Calculated properties

OH adsorbed on Mo(110) precovered with 6.2 Br per nm² (1.12 nm² cell) was studied in rev-vdW-DF2, where its shortest bond from adsorbate O to surface Mo equals 2.14 Å and its O-H bond length within the adsorbate equals 0.98 Å.